DFT results

Crystal; Space group; Functional; Remark; Formation energy [eV/atom]
MoReSe₄; P6̄m2; DFT-PBEsol; doubtful: it includes the strain energy of another functional's geometry; -0.4